Simulation summary

cubic ThNiSn (100)/tetragonal BPO₄ (100) by r2SCAN+rVV10 with HSE06 band edges => valence offset (film less substrate) 6.58 eV, conduction offset (film less substrate) -2.83 eV
Pm-3m LaCd(100) on Pmn21 AgCu2PS4(010) by r2SCAN+rVV10 (remark: this method failed a lab check: work of separation) => work of separation 3.95 J/m²
cubic FeRh (110)/trigonal MgBe₂N₂ (10-11) stack by r2SCAN+rVV10 with HSE06 band edges (remark: this method failed a lab check: a barrier's change between two metals on one substrate) => electron barrier 3.60 eV, hole barrier 1.83 eV
Zr₅Ge₃/AlAs (001) Schottky contact by r2SCAN with HSE06 band edges (remark: this method failed its lab check) => electron barrier 0.75 eV, hole barrier 1.25 eV